{"formula": "ordered Hf0.8Zr0.2Rh", "sg": "P4/mmm", "xc": "DFT-r2SCAN", "reflectance (λ = 450 nm) [%]": 32, "reflectance (λ = 550 nm) [%]": 38, "reflectance (λ = 633 nm) [%]": 55, "reflectance (λ = 650 nm) [%]": 56}
{"formula": "Ba2Pd", "sg": "P6_3mc", "xc": "r2SCAN+rVV10", "reflectance (λ = 450 nm) [%]": 33, "reflectance (λ = 550 nm) [%]": 46, "reflectance (λ = 633 nm) [%]": 45, "reflectance (λ = 650 nm) [%]": 44}
{"formula": "LiMg2Pt5", "sg": "I4/mmm", "xc": "DFT-r2SCAN", "reflectance (λ = 450 nm) [%]": 56, "reflectance (λ = 550 nm) [%]": 57, "reflectance (λ = 633 nm) [%]": 57, "reflectance (λ = 650 nm) [%]": 59}
{"formula": "Mn2TaSi", "sg": "Fm-3m", "xc": "DFT-r2SCAN", "reflectance (λ = 450 nm) [%]": 57, "reflectance (λ = 550 nm) [%]": 55, "reflectance (λ = 633 nm) [%]": 51, "reflectance (λ = 650 nm) [%]": 51}
{"formula": "ZrNiAl5", "sg": "P4/mmm", "xc": "DFT-r2SCAN", "reflectance (λ = 450 nm) [%]": 48, "reflectance (λ = 550 nm) [%]": 50, "reflectance (λ = 633 nm) [%]": 50, "reflectance (λ = 650 nm) [%]": 51}
{"formula": "Au8Sn2Si", "sg": "C2/m", "xc": "DFT-r2SCAN", "reflectance (λ = 450 nm) [%]": 63, "reflectance (λ = 550 nm) [%]": 73, "reflectance (λ = 633 nm) [%]": 75, "reflectance (λ = 650 nm) [%]": 75}
{"formula": "Ag2In8Ga3", "sg": "Cmmm", "xc": "DFT-r2SCAN", "reflectance (λ = 450 nm) [%]": 84, "reflectance (λ = 550 nm) [%]": 84, "reflectance (λ = 633 nm) [%]": 84, "reflectance (λ = 650 nm) [%]": 84}
{"formula": "Ta2Nb6W", "sg": "P-1", "xc": "DFT-r2SCAN", "reflectance (λ = 450 nm) [%]": 54, "reflectance (λ = 550 nm) [%]": 52, "reflectance (λ = 633 nm) [%]": 54, "reflectance (λ = 650 nm) [%]": 54}
{"formula": "Ag12ZnAl3", "sg": "P4/mmm", "xc": "DFT-r2SCAN", "reflectance (λ = 450 nm) [%]": 60, "reflectance (λ = 550 nm) [%]": 78, "reflectance (λ = 633 nm) [%]": 78, "reflectance (λ = 650 nm) [%]": 77}
{"formula": "ScPtZn11", "sg": "C2/m", "xc": "DFT-r2SCAN", "reflectance (λ = 450 nm) [%]": 57, "reflectance (λ = 550 nm) [%]": 55, "reflectance (λ = 633 nm) [%]": 61, "reflectance (λ = 650 nm) [%]": 63}
{"formula": "La3Mg4Ni4", "sg": "Immm", "xc": "DFT-r2SCAN", "reflectance (λ = 450 nm) [%]": 58, "reflectance (λ = 550 nm) [%]": 59, "reflectance (λ = 633 nm) [%]": 61, "reflectance (λ = 650 nm) [%]": 61}
{"formula": "NiIr2Zn4", "sg": "I4/mmm", "xc": "DFT-r2SCAN", "reflectance (λ = 450 nm) [%]": 57, "reflectance (λ = 550 nm) [%]": 57, "reflectance (λ = 633 nm) [%]": 62, "reflectance (λ = 650 nm) [%]": 63}
{"formula": "LaRhAs", "sg": "P6_3/mmc", "xc": "DFT-r2SCAN", "reflectance (λ = 450 nm) [%]": 46, "reflectance (λ = 550 nm) [%]": 36, "reflectance (λ = 633 nm) [%]": 48, "reflectance (λ = 650 nm) [%]": 49}
{"formula": "Y6Ag5Zn", "sg": "Cmmm", "xc": "DFT-r2SCAN", "reflectance (λ = 450 nm) [%]": 35, "reflectance (λ = 550 nm) [%]": 43, "reflectance (λ = 633 nm) [%]": 49, "reflectance (λ = 650 nm) [%]": 51}
{"formula": "La3Zn2Si2", "sg": "C2/m", "xc": "DFT-r2SCAN", "reflectance (λ = 450 nm) [%]": 49, "reflectance (λ = 550 nm) [%]": 51, "reflectance (λ = 633 nm) [%]": 51, "reflectance (λ = 650 nm) [%]": 50}
{"formula": "Fe2Rh", "sg": "P4/mmm", "xc": "DFT-r2SCAN", "reflectance (λ = 450 nm) [%]": 60, "reflectance (λ = 550 nm) [%]": 58, "reflectance (λ = 633 nm) [%]": 54, "reflectance (λ = 650 nm) [%]": 53}
{"formula": "Zr3Te2S4", "sg": "P3m1", "xc": "r2SCAN+rVV10", "reflectance (λ = 450 nm) [%]": 30, "reflectance (λ = 550 nm) [%]": 28, "reflectance (λ = 633 nm) [%]": 33, "reflectance (λ = 650 nm) [%]": 36}
{"formula": "CaPd2Zn2", "sg": "I4/mmm", "xc": "DFT-r2SCAN", "reflectance (λ = 450 nm) [%]": 53, "reflectance (λ = 550 nm) [%]": 65, "reflectance (λ = 633 nm) [%]": 74, "reflectance (λ = 650 nm) [%]": 75}
{"formula": "La8Ga2Sb", "sg": "C2/m", "xc": "DFT-r2SCAN", "reflectance (λ = 450 nm) [%]": 60, "reflectance (λ = 550 nm) [%]": 63, "reflectance (λ = 633 nm) [%]": 64, "reflectance (λ = 650 nm) [%]": 64}
{"formula": "LaZn2Sb2", "sg": "P-3m1", "xc": "r2SCAN+rVV10", "reflectance (λ = 450 nm) [%]": 44, "reflectance (λ = 550 nm) [%]": 46, "reflectance (λ = 633 nm) [%]": 45, "reflectance (λ = 650 nm) [%]": 46}
{"formula": "CaLa2Mg", "sg": "Immm", "xc": "DFT-r2SCAN", "reflectance (λ = 450 nm) [%]": 65, "reflectance (λ = 550 nm) [%]": 67, "reflectance (λ = 633 nm) [%]": 67, "reflectance (λ = 650 nm) [%]": 67}
{"formula": "BaPd2P4", "sg": "I4/mmm", "xc": "DFT-r2SCAN", "reflectance (λ = 450 nm) [%]": 27, "reflectance (λ = 550 nm) [%]": 37, "reflectance (λ = 633 nm) [%]": 39, "reflectance (λ = 650 nm) [%]": 40}
{"formula": "Hf2TiPdN", "sg": "P4/mmm", "xc": "DFT-r2SCAN", "reflectance (λ = 450 nm) [%]": 50, "reflectance (λ = 550 nm) [%]": 50, "reflectance (λ = 633 nm) [%]": 48, "reflectance (λ = 650 nm) [%]": 50}
{"formula": "SrLaAg4", "sg": "Immm", "xc": "DFT-r2SCAN", "reflectance (λ = 450 nm) [%]": 48, "reflectance (λ = 550 nm) [%]": 63, "reflectance (λ = 633 nm) [%]": 66, "reflectance (λ = 650 nm) [%]": 67}